| Formula | Symmetry | System | Method | Remark | Defect's acceptor level, above the valence-band top [eV] | Defect's deepest level, from the nearer band edge [eV] |
|---|---|---|---|---|---|---|
| As2Te2Se | R-3m | bismuth-for-tellurium substitution | a hydrogen-like model (on r²SCAN+rVV10's band mass) | a hydrogen-like estimate | 0.00 | 0.00 |
| SnTa2O6 | C2/c | tin antisite on the tantalum site | r²SCAN, against HSE06's band edges | - | 0.62 | 0.62 |
| ordered ZnTe0.75Se0.25 | P-43m | bismuth-for-tellurium substitution | r²SCAN+rVV10, against HSE06's band edges | - | 0.73 | 0.73 |
| ordered GaSb0.25As0.75 | P-43m | fluorine at an interstitial site | a hydrogen-like model (on r²SCAN+rVV10's band mass) | a hydrogen-like estimate | 0.03 | 0.03 |